* clean h-La₂O₃(0001) surface, surface O atom (bonded to 3 La, and to Si of the adsorbate; 0.6 Å above the adsorbate-free surface's top heavy atom) beside reacted SiCl4 (split into Cl3Si (on La and O) and Cl (on La)), adsorbed at a surface density of 0.83 × 10¹⁴ per cm²: r2SCAN ΔSCF on r2SCAN+rVV10 geometries (remark: its lab check passed, but had no case like this; the substrate's O line converged slowly; other products may be lower) initial-state part of the O 1s shift (relative to the substrate's own line) 1.88 eV
* amorphous Al₂O₃ surface at a coverage of 7.2 F atoms per nm², O atom (bonded to Ru, and to Al of the surface) of intact adsorbed RuO4, adsorbed at a surface density of 0.90 × 10¹⁴ per cm²: r2SCAN ΔSCF on r2SCAN+rVV10 geometries (remark: not checked against measurements; one small patch, and a learned potential made the glass; the surface is metastable, as it has a lower form) initial-state part of the O 1s shift (relative to O bonded to Ru in gaseous RuO4) 1.19 eV
* hydroxylated anatase TiO₂ (001) facet with 4.7 singly coordinated OH groups per nm², O atom (bonded to H and O, and to Ti of the surface) of intact adsorbed H2O2, adsorbed at a surface density of 0.78 × 10¹⁴ per cm²: r2SCAN ΔSCF on r2SCAN+rVV10 geometries (remark: the real surface's full reconstruction is left out) initial-state part of the O 1s shift (relative to the substrate's own line) 2.57 eV